Computed values

Calculations on Si on Hf's site next to Si on Hf's site in monoclinic HfO2 (P21/c) (net spin 0 μB at charge 0 and 1 μB at charge -1) with HSE (remark: one charge is never the lowest (negative U); from an extrapolated curve; such values missed their lab check) yield a relaxation energy in charge state -1, from the equilibrium geometry of charge state 0 of 2.52 eV.